Relaxed structures from a DFT study of the reaction O-H* + Cu(hfac)2 → O-Cu(hfac)* + Hhfac (first ligand exchange) on hydroxylated monoclinic HfO2(-111), with 2.3 terminal OH and 2.3 bridging OH per nm²

They can include metastable forms and reference structures, such as a clean host or a free molecule. Learned potentials proposed many of the starting structures, and made any amorphous part.

A slab (C5CuF6H12Hf36O80, net moment 1 μB), relaxed in r2SCAN+rVV10 with the first 45 atoms held:
140
Lattice="11.8704 0 0 -4.9449 11.0328 0 0 0 30" pbc="T T F"
H 5.751 0.775 6.004
H 0.148 4.439 6
H 6.411 8.122 6.001
O 6.536 0.742 6.556
O 0.933 4.409 6.553
O 7.196 8.091 6.554
H 7.313 2.317 6.789
H 1.708 5.995 6.787
H -3.897 9.674 6.787
O 7.827 3.063 7.194
O 2.221 6.74 7.193
O -3.384 10.418 7.194
O 10.59 0.437 7.717
O 4.985 4.115 7.717
O -0.62 7.793 7.717
O 4.18 0.523 7.891
O -1.425 4.201 7.891
O 4.84 7.878 7.891
O 1.743 1.992 8.309
Hf 9.5 2.307 8.263
O 8.008 5.67 8.308
Hf 3.895 5.984 8.263
O 2.403 9.348 8.307
Hf -1.71 9.662 8.263
Hf 6.26 0.164 8.485
O 8.253 0.694 8.528
Hf 3.756 2.563 8.468
Hf 0.655 3.841 8.484
O 2.648 4.372 8.528
Hf -1.849 6.241 8.467
Hf 6.92 7.519 8.484
O -2.957 8.05 8.527
Hf 4.416 9.918 8.467
Hf 0.508 0.409 8.787
Hf 6.774 4.087 8.787
Hf 1.168 7.764 8.787
O 5.817 2.115 9.188
O 0.213 5.793 9.187
O 6.478 9.47 9.187
O -0.555 2.245 9.378
O 5.71 5.923 9.378
O 0.105 9.6 9.378
O 8.502 3.201 9.729
O 2.897 6.879 9.728
O -2.708 10.556 9.728
O 3.701 2.77 10.437
O -1.903 6.444 10.434
O 4.362 10.129 10.434
O 6.611 0.15 10.791
O 1.01 3.825 10.79
O 7.278 7.514 10.784
O 0.206 0.297 10.943
O 6.469 3.975 10.94
O 0.864 7.654 10.939
Hf 5.489 1.982 11.303
Hf -0.11 5.651 11.296
Hf 6.148 9.333 11.292
Hf 5.998 5.955 11.53
Hf 0.39 9.632 11.547
O 4.223 0.413 11.614
Hf -0.27 2.28 11.562
O -1.38 4.09 11.611
O 4.878 7.772 11.592
O 9.627 1.678 11.688
O 4.022 5.359 11.682
O -1.591 9.036 11.678
Hf -2.698 10.855 11.749
Hf 8.515 3.497 11.76
Hf 2.904 7.173 11.754
Hf 8.358 0.117 11.987
Hf 2.76 3.796 11.994
Hf -2.846 7.465 11.982
O 8.038 5.474 12.348
O 1.768 1.795 12.354
O 2.425 9.152 12.353
O 7.238 1.953 12.508
O 1.629 5.625 12.507
O -3.982 9.307 12.532
O -1.052 6.677 12.85
O 4.546 2.993 12.862
O 5.209 10.34 12.854
O 5.994 6.264 13.537
O -0.286 2.546 13.594
O 0.373 9.887 13.582
O 8.824 3.526 13.937
O 3.183 7.21 13.917
O -2.4 10.87 13.907
O 2.423 3.659 14.088
O -3.166 7.355 14.08
O 3.077 11.011 14.081
Hf 1.472 1.689 14.507
Hf 7.714 5.382 14.517
Hf 2.132 9.035 14.512
O 5.605 1.392 14.777
Hf 7.598 1.929 14.795
Hf 4.493 3.214 14.838
O -0.022 5.071 14.769
Hf 1.985 5.607 14.807
Hf -1.11 6.886 14.814
O 6.283 8.775 14.834
Hf -3.613 9.297 14.756
Hf 5.154 10.57 14.814
O 0.259 0.094 15.011
O 6.51 3.764 14.959
Hf 5.019 7.138 15.026
O 0.894 7.455 15.013
Hf -0.595 10.831 15.043
Hf -1.264 3.468 15.09
O 9.675 1.54 15.391
O 4.054 5.253 15.376
O -1.571 8.939 15.443
O 3.261 1.644 15.562
O -2.36 5.369 15.582
O 3.922 9.024 15.57
O 6.643 6.362 15.993
O 0.468 2.706 16.087
O 1.08 10.071 16.107
H 0.975 3.455 16.499
H 1.599 10.812 16.509
O 7.365 1.361 16.749
O 1.727 5.012 16.727
O -3.77 8.743 16.853
H 8.214 1.242 17.186
H -2.859 8.748 17.175
H 2.505 4.986 17.289
F 4.952 3.235 17.477
F 10.024 3.366 17.549
Cu 7.236 7.234 17.552
F -0.784 5.141 18.238
H 7.651 3.258 18.468
C 7.564 4.335 18.5
C -1.816 4.372 18.51
C 8.718 5.132 18.503
O 5.999 6.126 18.515
O 8.807 6.379 18.527
C 5.106 3.931 18.646
C 6.298 4.901 18.551
F 3.962 4.573 18.872
F 5.279 3.021 19.602
F -1.607 3.748 19.669

A slab (C5CuF6H12Hf36O80, net moment 1 μB), relaxed in r2SCAN+rVV10 with the first 45 atoms held:
140
Lattice="11.8704 0 0 -4.9449 11.0328 0 0 0 30" pbc="T T F"
H 5.751 0.775 6.004
H 0.148 4.439 6
H 6.411 8.122 6.001
O 6.536 0.742 6.556
O 0.933 4.409 6.553
O 7.196 8.091 6.554
H 7.313 2.317 6.789
H 1.708 5.995 6.787
H -3.897 9.674 6.787
O 7.827 3.063 7.194
O 2.221 6.74 7.193
O -3.384 10.418 7.194
O 10.59 0.437 7.717
O 4.985 4.115 7.717
O -0.62 7.793 7.717
O 4.18 0.523 7.891
O -1.425 4.201 7.891
O 4.84 7.878 7.891
O 1.743 1.992 8.309
Hf 9.5 2.307 8.263
O 8.008 5.67 8.308
Hf 3.895 5.984 8.263
O 2.403 9.348 8.307
Hf -1.71 9.662 8.263
Hf 6.26 0.164 8.485
O 8.253 0.694 8.528
Hf 3.756 2.563 8.468
Hf 0.655 3.841 8.484
O 2.648 4.372 8.528
Hf -1.849 6.241 8.467
Hf 6.92 7.519 8.484
O -2.957 8.05 8.527
Hf 4.416 9.918 8.467
Hf 0.508 0.409 8.787
Hf 6.774 4.087 8.787
Hf 1.168 7.764 8.787
O 5.817 2.115 9.188
O 0.213 5.793 9.187
O 6.478 9.47 9.187
O -0.555 2.245 9.378
O 5.71 5.923 9.378
O 0.105 9.6 9.378
O 8.502 3.201 9.729
O 2.897 6.879 9.728
O -2.708 10.556 9.728
O 3.709 2.8 10.433
O -1.904 6.457 10.431
O 4.374 10.149 10.438
O 6.622 0.142 10.803
O 1.018 3.838 10.777
O 7.288 7.522 10.789
O 0.204 0.299 10.95
O 6.469 3.979 10.941
O 0.866 7.661 10.951
Hf 5.492 1.977 11.296
Hf -0.101 5.652 11.28
Hf 6.152 9.334 11.291
O 4.219 0.411 11.548
Hf -0.269 2.294 11.533
Hf 6.004 5.967 11.529
O 4.872 7.773 11.543
O -1.39 4.087 11.566
Hf 0.379 9.642 11.602
O 9.637 1.667 11.729
O 4.043 5.366 11.72
O -1.593 9.028 11.698
Hf -2.688 10.864 11.734
Hf 8.509 3.492 11.762
Hf 2.904 7.177 11.764
Hf 8.354 0.11 11.996
Hf 2.768 3.816 11.994
Hf -2.85 7.461 11.996
O 1.773 1.83 12.324
O 8.031 5.465 12.351
O 2.429 9.148 12.379
O 7.225 1.952 12.514
O 1.629 5.632 12.505
O -3.975 9.314 12.551
O -1.075 6.613 12.838
O 4.535 2.953 12.858
O 5.185 10.252 12.883
O 6.06 6.417 13.526
O -0.247 2.654 13.554
O 0.376 9.95 13.626
O -2.327 10.922 13.825
O 8.811 3.52 13.928
O 3.243 7.189 13.947
O 8.042 0.013 14.096
O 2.476 3.724 14.121
O -3.202 7.337 14.103
Hf 1.49 1.712 14.436
Hf 7.744 5.416 14.52
Hf 2.111 9.061 14.514
Hf -3.509 9.384 14.731
O 0.234 0.171 14.759
Hf 7.578 1.925 14.819
Hf 4.489 3.145 14.837
Hf -1.089 6.842 14.783
Hf 5.172 10.614 14.822
O 5.58 1.371 14.872
O 0.062 5.055 14.883
Hf 2.037 5.644 14.874
Hf -1.259 3.471 15.042
O 6.511 3.777 14.967
Hf 5.1 7.257 15.031
O 0.923 7.445 14.968
O 6.411 8.863 15.125
O -1.48 8.79 15.197
Hf -0.715 10.796 15.22
O 9.694 1.578 15.426
O 3.218 1.683 15.522
O 4.228 5.268 15.47
O 3.949 9.059 15.536
O -2.331 5.315 15.566
O 0.434 2.642 16.115
O 6.616 6.319 16.054
O 1.089 10.021 16.135
O -2.685 10.377 16.429
H 0.991 3.3 16.562
H 1.587 10.75 16.564
H 1.809 0.089 16.842
O 7.372 1.446 16.788
Cu 5.635 4.944 16.867
O 1.972 5.343 16.854
H 8.209 1.396 17.26
O 4.687 3.346 17.365
H 1.192 5.582 17.361
F 4.448 0.438 17.825
O 6.972 4.739 18.244
F 2.763 1.732 18.335
C 4.944 2.667 18.409
C 4.031 1.457 18.626
C 6.954 3.831 19.103
F 9.216 3.219 19.188
C 5.965 2.864 19.318
F 4.081 0.999 19.878
C 8.239 3.762 19.945
H 6.067 2.182 20.145
F 8.639 4.972 20.325
F 8.102 3.001 21.038

A slab (C5CuF6H12Hf36O80, net moment 1 μB), relaxed in r2SCAN+rVV10 with the first 45 atoms held:
140
Lattice="11.8704 0 0 -4.9449 11.0328 0 0 0 30" pbc="T T F"
H 5.751 0.775 6.004
H 0.148 4.439 6
H 6.411 8.122 6.001
O 6.536 0.742 6.556
O 0.933 4.409 6.553
O 7.196 8.091 6.554
H 7.313 2.317 6.789
H 1.708 5.995 6.787
H -3.897 9.674 6.787
O 7.827 3.063 7.194
O 2.221 6.74 7.193
O -3.384 10.418 7.194
O 10.59 0.437 7.717
O 4.985 4.115 7.717
O -0.62 7.793 7.717
O 4.18 0.523 7.891
O -1.425 4.201 7.891
O 4.84 7.878 7.891
O 1.743 1.992 8.309
Hf 9.5 2.307 8.263
O 8.008 5.67 8.308
Hf 3.895 5.984 8.263
O 2.403 9.348 8.307
Hf -1.71 9.662 8.263
Hf 6.26 0.164 8.485
O 8.253 0.694 8.528
Hf 3.756 2.563 8.468
Hf 0.655 3.841 8.484
O 2.648 4.372 8.528
Hf -1.849 6.241 8.467
Hf 6.92 7.519 8.484
O -2.957 8.05 8.527
Hf 4.416 9.918 8.467
Hf 0.508 0.409 8.787
Hf 6.774 4.087 8.787
Hf 1.168 7.764 8.787
O 5.817 2.116 9.188
O 0.213 5.793 9.187
O 6.478 9.47 9.187
O -0.556 2.245 9.378
O 5.71 5.923 9.378
O 0.104 9.6 9.378
O 8.502 3.201 9.728
O 2.897 6.879 9.728
O -2.708 10.556 9.728
O 3.698 2.767 10.433
O -1.906 6.441 10.433
O 4.363 10.124 10.435
O 6.614 0.144 10.789
O 1.008 3.827 10.786
O 7.275 7.513 10.79
O 0.205 0.294 10.941
O 6.469 3.981 10.942
O 0.865 7.654 10.938
Hf 5.493 1.98 11.294
Hf -0.11 5.652 11.293
Hf 6.149 9.331 11.292
Hf -0.27 2.276 11.546
Hf 0.391 9.629 11.543
O 4.223 0.413 11.61
O -1.38 4.09 11.617
Hf 5.996 5.961 11.57
O 4.882 7.769 11.598
O 9.627 1.678 11.682
O 4.024 5.359 11.689
O -1.594 9.037 11.677
Hf -2.697 10.855 11.747
Hf 8.508 3.502 11.757
Hf 2.913 7.172 11.758
Hf 8.361 0.119 11.985
Hf 2.756 3.795 11.981
Hf -2.85 7.465 11.981
O 1.769 1.794 12.35
O 8.027 5.479 12.355
O 2.433 9.145 12.356
O 7.237 1.954 12.496
O 1.635 5.631 12.505
O -3.984 9.305 12.535
O 4.546 3.002 12.84
O -1.054 6.681 12.837
O 5.216 10.335 12.86
O -0.284 2.525 13.575
O 5.978 6.269 13.599
O 0.38 9.888 13.569
O 8.806 3.52 13.922
O 3.213 7.204 13.949
O -2.404 10.882 13.91
O 2.42 3.654 14.073
O -3.166 7.345 14.082
O 3.082 11.026 14.07
Hf 1.469 1.688 14.511
Hf 7.715 5.379 14.531
Hf 2.134 9.035 14.504
O 5.596 1.388 14.728
O -0.01 5.063 14.717
Hf 7.59 1.929 14.796
Hf 4.491 3.208 14.804
Hf 1.987 5.6 14.793
Hf -1.104 6.877 14.798
Hf -3.604 9.29 14.756
Hf 5.156 10.581 14.817
O 6.283 8.765 14.91
O 0.259 0.094 15.006
Hf -1.262 3.468 15.033
O 6.5 3.759 14.976
O 0.898 7.444 14.991
Hf -0.592 10.831 15.026
Hf 5.002 7.132 15.15
O 9.663 1.565 15.416
O 4.045 5.22 15.41
O -1.545 8.932 15.401
O 3.263 1.661 15.571
O -2.331 5.342 15.577
O 3.911 9.069 15.557
O 0.414 2.709 16.092
O 6.717 6.319 16.055
O 1.069 10.072 16.089
H 0.933 3.469 16.485
H 1.587 10.816 16.495
O 7.295 1.343 16.727
O 1.678 4.958 16.708
O -3.696 8.754 16.814
H -2.807 8.739 17.186
H 8.087 1.294 17.27
H 2.467 4.923 17.254
Cu 7.004 7.406 17.5
F 2.342 7.637 17.507
O 4.962 7.404 17.648
C 2.899 8.248 18.547
F 2.684 9.568 18.452
C 4.41 7.976 18.634
O 7.294 7.894 19.301
F 2.278 7.817 19.658
C 5.016 8.397 19.814
C 6.384 8.295 20.068
H 4.384 8.815 20.582
F -3.98 9.608 21.324
C 6.911 8.71 21.453
F 7.407 7.637 22.083
F 5.958 9.241 22.229

A slab (C5CuF6H12Hf36O80, net moment 1 μB), relaxed in r2SCAN+rVV10 with the first 45 atoms held:
140
Lattice="11.8704 0 0 -4.9449 11.0328 0 0 0 30" pbc="T T F"
H 5.751 0.775 6.004
H 0.148 4.439 6
H 6.411 8.122 6.001
O 6.536 0.742 6.556
O 0.933 4.409 6.553
O 7.196 8.091 6.554
H 7.313 2.317 6.789
H 1.708 5.995 6.787
H -3.897 9.674 6.787
O 7.827 3.063 7.194
O 2.221 6.74 7.193
O -3.384 10.418 7.194
O 10.59 0.437 7.717
O 4.985 4.115 7.717
O -0.62 7.793 7.717
O 4.18 0.523 7.891
O -1.425 4.201 7.891
O 4.84 7.878 7.891
O 1.743 1.992 8.309
Hf 9.5 2.307 8.263
O 8.008 5.67 8.308
Hf 3.895 5.984 8.263
O 2.403 9.348 8.307
Hf -1.71 9.662 8.263
Hf 6.26 0.164 8.485
O 8.253 0.694 8.528
Hf 3.756 2.563 8.468
Hf 0.655 3.841 8.484
O 2.648 4.372 8.528
Hf -1.849 6.241 8.467
Hf 6.92 7.519 8.484
O -2.957 8.05 8.527
Hf 4.416 9.918 8.467
Hf 0.508 0.409 8.787
Hf 6.774 4.087 8.787
Hf 1.168 7.764 8.787
O 5.817 2.116 9.188
O 0.213 5.793 9.187
O 6.478 9.47 9.187
O -0.556 2.245 9.378
O 5.71 5.923 9.378
O 0.104 9.6 9.378
O 8.502 3.201 9.728
O 2.897 6.879 9.728
O -2.708 10.556 9.728
O 3.702 2.769 10.436
O -1.907 6.444 10.431
O 4.359 10.118 10.433
O 6.615 0.157 10.79
O 1.009 3.822 10.789
O 7.273 7.505 10.785
O 0.205 0.298 10.938
O 6.471 3.972 10.941
O 0.863 7.658 10.941
Hf 5.488 1.976 11.293
Hf -0.112 5.657 11.294
Hf 6.155 9.33 11.293
Hf -0.269 2.274 11.544
Hf 5.996 5.954 11.546
O 4.222 0.414 11.598
O -1.383 4.09 11.609
O 4.886 7.768 11.617
Hf 0.39 9.639 11.57
O 9.617 1.682 11.678
Hf 8.513 3.5 11.747
O 4.022 5.356 11.682
O -1.582 9.036 11.69
Hf 2.903 7.18 11.757
Hf -2.692 10.85 11.758
Hf 8.361 0.109 11.981
Hf 2.756 3.796 11.985
Hf -2.849 7.472 11.981
O 8.034 5.472 12.349
O 1.773 1.789 12.356
O 2.422 9.157 12.355
O 7.226 1.95 12.535
O 1.631 5.632 12.495
O -3.97 9.309 12.505
O -1.06 6.678 12.84
O 5.211 10.359 12.837
O 4.555 2.98 12.86
O -0.28 2.533 13.57
O 5.982 6.203 13.574
O 0.372 9.946 13.599
O 8.807 3.527 13.909
O 3.201 7.198 13.922
O -2.391 10.883 13.949
O 2.421 3.671 14.069
O -3.185 7.331 14.072
O 3.1 11.022 14.081
Hf 1.475 1.681 14.505
Hf 7.734 5.366 14.511
Hf 2.109 9.057 14.533
O -0.009 5.066 14.729
O 6.255 8.74 14.716
Hf 7.606 1.934 14.755
Hf 4.495 3.226 14.817
Hf 1.985 5.607 14.795
Hf -1.114 6.885 14.803
Hf -3.618 9.277 14.792
Hf 5.161 10.555 14.798
O 5.622 1.41 14.908
O 0.238 0.089 14.989
Hf -1.252 3.475 15.027
O 6.524 3.772 15.004
Hf 5.003 7.146 15.033
O 0.894 7.437 14.976
Hf -0.603 10.809 15.152
O 9.666 1.576 15.4
O 4.058 5.243 15.416
O -1.561 8.897 15.408
O 3.251 1.716 15.559
O -2.342 5.338 15.571
O 3.935 9.019 15.576
O 0.41 2.716 16.091
O 6.678 6.385 16.091
O 1.113 9.998 16.057
H 0.929 3.461 16.497
H 7.198 7.146 16.483
O 1.692 5.022 16.727
O 7.942 8.627 16.704
O 7.511 1.405 16.813
H 8.397 1.392 17.191
H 2.486 4.98 17.267
H -3.139 8.591 17.251
Cu 6.336 0.06 17.5
F 1.674 0.261 17.479
O 4.291 0.044 17.642
C 3.731 0.614 18.624
C 2.209 0.825 18.556
F 1.925 2.134 18.553
O 6.615 0.572 19.297
F 1.62 0.284 19.637
C 4.33 1.061 19.797
C 5.699 0.98 20.055
H 3.692 1.479 20.56
F 7.153 2.38 21.273
C 6.222 1.434 21.428
F 6.781 0.396 22.063
F 5.255 1.927 22.212
